## Ga2AlBAs4 in #111
HSE06 hybrid DFT results
formation enthalpy: -0.29 eV atom⁻¹

## Al3GaSi2O10 in #34
r2SCAN meta-GGA results
cell length a: 7.823 angstrom
cell parameter along the b axis: 7.945 angstrom
c-axis lattice parameter: 5.623 angstrom
density: 3.486 g cm⁻³
⟨dNN⟩: 1.706 angstrom